| Compound | Symmetry | Case | Functional | Remark | Result |
|---|---|---|---|---|---|
| antiperovskite K3OI | - | Ba_K center, in the growth that favours it most | r2SCAN+rVV10 with HSE06 band edges | further charges may be stable | formation energy (charge +1, Fermi level at VBM) -0.68 eV; formation energy (charge 0, Fermi level at VBM) 1.62 eV |
| rhombohedral Pd3IrSe8 | R-3m, rhombohedral | iridium-193 Mössbauer spectra | r2SCAN+rVV10 | - | Ir quadrupole splitting 1.79 mm/s; electric field gradient Vzz at Ir 11.6 ×10²¹ V/m²; quadrupole asymmetry parameter for iridium 0.00 |
| tetragonal SrTiN2 | P4/nmm, tetragonal | Nb_Ti center, in the growth that favours it most | r2SCAN with HSE06 band edges | further charges may be stable | formation energy (charge +1, Fermi level at VBM) -1.84 eV; formation energy (charge 0, Fermi level at VBM) 0.11 eV |
| ferroelectric LN | R3c, rhombohedral | Cl_O center | r2SCAN with HSE06 band edges | further charges may be stable | (+1/0) level's depth below the conduction band minimum 0.63 eV |